Simulation summary

Q: What does HSE06 ΔSCF give for an added O atom (bonded to 2 Si at 1.60 to 1.63 Å with an angle of 122°; 2.9 Å into the amorphous Si3N4 from the interface) at interstitial O (charge +1; spin moment 1 μB; 2.9 Å into the amorphous Si3N4 from the interface) in a stack of layer of SiO2 on top of Si3N4 (remark: atoms' shifts narrowly missed their lab check; one small model of the interface; the mean of any spin-split line; atoms move off their sites; includes this model's interface dipole)?
A: The core-level shift (CLS) of O 1s from its mean binding energy inside the pristine (defect-free) amorphous SiO2 is 0.08 eV.

Q: What does r2SCAN give for an O atom (bonded to 2 In and 2 Zn; to 2 In and 1 Zn without the defect; 3.25 Å from the defect) at an O vacancy with one H 3.6 Å away (charge -1; as H on metal; the missing O was bonded to 2 In and 1 Zn; the metals nearest to the vacant site are In at 1.6 Å, In at 2.1 Å, In at 2.2 Å, Zn at 2.6 Å and Zn at 3.1 Å) in amorphous 3:1:1 indium-gallium-zinc oxide (remark: not checked against measurements; a learned potential made the glass; it may ionize in a larger cell; metals trap two of the electrons, and in HSE06 such forms are almost never as stable as charge +1; without the cell's charged background, about 0.2 eV higher per unit of positive charge; with the core hole its sign may differ)?
A: The ΔE_B(O 1s, initial state) with respect to the pristine-film O average is -0.20 eV and the initial-state oxygen 1s core-electron binding energy minus that of the same atom without the defect is 0.22 eV.

Task: estimate the r²SCAN ΔSCF on r²SCAN+rVV10 geometries result for a Si atom (bonded to C and 2 Cl, and to 2 O of the surface) of intact adsorbed Si(nPr)Cl3 on OH-terminated m-ZrO2(-111) (4.5 bridging OH nm⁻²) (surface coverage 0.75 nm⁻²) (remark: its lab check passed, but had no case like this; partly dissociated, with a bond stretched by over 18%; at best metastable, as a reacted form is lower; a bond of the surface opens).
Answer: Si 2p3/2 core ionization energy (relative to the vacuum level of the surface with no adsorbate, calibrated using one experimental peak) 107.04 eV

Task: estimate the r2SCAN result for a Zn atom (bonded to 4 O; 2.53 Å from the defect) at interstitial H (charge -1; as a hydroxyl; nearest metals Zn at 2.3 Å, Zn at 2.5 Å, In at 2.8 Å, Zn at 3.3 Å and In at 3.3 Å) in amorphous In-Zn oxide (In:Zn = 1:1) (remark: not checked against measurements; a learned potential made the glass; it may ionize in a larger cell; metals trap two of the electrons, and in HSE06 such forms are almost never as stable as charge +1; without the cell's charged background, about 0.2 eV higher per unit of positive charge; with the core hole its sign may differ).
Answer: ΔE_B(Zn 1s, initial state) with respect to the pristine-film Zn average 0.17 eV and initial-state zinc 1s core-electron binding energy minus that of the same atom without the defect 0.60 eV

Task: estimate the r²SCAN+rVV10 result for an Os adatom on Au(100) (remark: this method missed its lab check on metal adatoms; one such structure, met by chance).
Answer: adsorption energy referenced to the free atom, for the incorporated or reconstructed state -5.090 eV

Q: What does optB86b-vdW on r²SCAN geometries give for Si on Rh's site in RhAl (Pm-3m) (rich limits set by the pure elements or spontaneous vacancies, ignoring other compounds) (remark: not checked against measurements)?
A: The solution energy of Si under Rh-rich conditions, relative to bulk Si is 3.38 eV and the solution energy of Si under Al-rich conditions, relative to bulk Si is 1.64 eV.

Task: estimate the r²SCAN+rVV10 result for layered hexagonal GaN co-doped with 16.7 cat% Zn and 16.7 cat% Ge, held flat (fully relaxed, single Ga32Zn8Ge8N48 SQS) (remark: not checked against measurements).
Answer: relative energy (wurtzite phase = 0) 460.3 meV per formula unit

Task: estimate the B3LYP-D4/C-PCM result for the first TS of the aqueous WO2(OH)-OWO2OH + HF reaction (W-O bond breaking, cluster model of WO3) (6 further explicit waters, etchant at 1 mol/L, a path on which the metal first binds the new group; at this point: W-F forms and H transfer).
Answer: W-O bond distance (bond to the leaving group) 1.877 Å, imaginary frequency magnitude 96 cm-1, bond-forming W–F distance 2.884 Å and entering group–reaction centre–leaving group angle 73 degrees

Task: estimate the r2SCAN result for hydrogen in an interstitial position adjacent to a gallium-for-aluminum substitution in sapphire (alumina) (total magnetization (μB): 1 for q = 0, 0 for q = -1) (remark: one charge is never the lowest (negative U); such values missed their lab check).
Answer: E_rel (q = 0, from the q = -1 geometry) 2.00 eV, S_HR in charge state 0, from the geometry of charge state -1 42, effective phonon energy ħΩ in charge state 0, along the 0/-1 configuration coordinate 41 meV, E_rel (q = -1, from the q = 0 geometry) 2.22 eV, S_HR in charge state -1, from the geometry of charge state 0 44 and effective phonon energy ħΩ in charge state -1, along the 0/-1 configuration coordinate 45 meV

Q: What does r²SCAN+rVV10//rev-vdW-DF2 give for the reaction HN(CH3)2* → N(CH3)2* + H* on Al-terminated γ-TiAl(110) precovered with 8.8 C per nm² (supercell area of 1.37 nm²) (remark: not checked against measurements; the surface itself rearranges; the layer rearranges into a lower form than its reference; an adsorbed state may be short-lived; the layer has a lower arrangement that the search missed; may include a further rebuilding of the surface; the layer is metastable; the slab's lower magnetic state isn't used)?
A: The reaction energy with each species adsorbed separately is -0.99 eV.

Q: What does r2SCAN give for the recoil ejection of Si from the surface of SiO2(101) (α-cristobalite) with a surface F density of 4.9 nm⁻² (Si knocked outward at 0° to the surface normal, starting 2.44 Å below the highest atom, 4 Si-O bonds to the substrate, 1.63 nm² supercell at 0 K) (remark: on a coarse k-mesh that may miss the band edges)?
A: The theoretical band-gap energy of the slab before the impulse is applied is 7.09 eV.

Q: What does LC-ωPBE-D3(BJ)/SMD//B3LYP-D4 give for the aqueous cleavage of the Mo-O bond of MoO2(OH)-OMoO2OH (a cluster model of MoO3) by F⁻ (6 further explicit waters, etchant at 1 mol/L, a path on which the metal first binds the new group) (remark: this method missed its lab check; the change with temperature is unreliable; rough, as its top isn't a saddle; the metal has fewer neighbors than in many solids, so may react far more easily than its film; the metal may hold too few waters; ωB97M-V's barriers on metals are below measured ones; forms with a further bridge, which can be much lower, were left out)?
A: The log10 of the per-bond transition state theory rate in s⁻¹ at 80 °C in 1 M etchant is 7.2.